DFT-PBEsol predicts that a WPdP2(10-10) slab (space group P63/mmc) (11.8 Å thin film) has a work function of 4.94 eV.

DFT-r2SCAN gives Hf substituting for Ca in Ca2YCu4Ge4 (space group C2/m) (1 in 6) a substitution energy of -0.33 eV.

r²SCAN+rVV10 gives ZrTiSe4 (space group P2/m) a density of states within about 0.4 eV of the Fermi level of 0.180 states/eV per atom.

SG4 gives a neutral Se antisite on the Te site in WTaSe3Te (space group Imm2) (calculated in a cell of 24 atoms) a density of states within about 0.4 eV of the Fermi level of 0.429 states/eV per atom.

PBEsol+U gives a neutral native Pb interstitial in PbPoMnO6 (space group P312) (calculated in a cell of 27 atoms) a net spin moment of the cell of 7.067 μB and a largest spin moment on one atom of 2.965 μB.

DFT-r2SCAN predicts that a PtIrTiMg(100) slab (space group I-4m2) (4.1 Å thin film) has a work function of 4.20 eV.

DFT-r2SCAN gives a NpO2(110) slab (space group Fm-3m) (9.4 Å thin film) a magnetic moment of 1.00 μB/atom.

SevenNet-l3i5 (machine-learned potential) gives V3Mo (space group Cmcm) a volume of 13.9 Å³/atom.